With DFT (PBEsol), we obtain for neutral V_Al (site 2 of 4) in Ga4Al4N7P in Cm (32-atom cell) (remark: doubtful: a label or description may not fit the structure that was computed) a net spin moment of the cell of 0.361 μB and a largest spin moment on one atom of 0.156 μB. With r2SCAN+rVV10, we obtain for a (110) slab of Y2FeIrGa4 in Amm2 (8.9 Å film) (remark: not the ground state) a density of states within about 0.2 eV of the Fermi level of 0.561 states/eV per atom, a spin polarisation near the Fermi level of -13.16 % and a largest spin moment on one atom of 2.920 μB.